DFT results

non-crystalline In–Ga–Zn oxide with [In]:[Ga]:[Zn] = 2:1:2, O atom (neighbours Ga at 1.87 Å (which has 4 O), In at 2.06 Å (4 O), In at 2.09 Å (5 O)), sample 7, generated by quenching, no defect introduced, smeared by 1 eV, energy axis anchored to the peak position measured for ZnO | r²SCAN with a full core hole (remark: not checked against measurements; a learned potential made the glass) | O K-edge XANES peak height (absolute cross section, peak 1 of 3) 0.78 Mb | O K-edge XANES peak height (absolute cross section, 2nd of 3 peaks) 0.74 Mb | σ$_{abs}$ at the 3rd of 3 O K-edge peaks 0.94 Mb
lead zirconate titanate 50/50 (Pb$_2$ZrTiO$_6$) (R3m), interstitial Mn atom (Mn$_\text{i}$) | r²SCAN with HSE06 band edges (remark: a lower state may be missing) | zero-phonon line (ZPL) for hole capture at q = +2 2.53 eV | Franck–Condon shift for hole capture at charge +2 0.51 eV | average vibrational quantum for hole capture by a center of charge +2 47 meV | lower-bound estimate of the Huang–Rhys parameter S for hole trapping in charge state +2 10.8 | classical energy barrier for hole capture by multiphonon emission at charge +2 2.02 eV | full width at half maximum of the emission band at 300 K for hole capture at charge +2 0.43 eV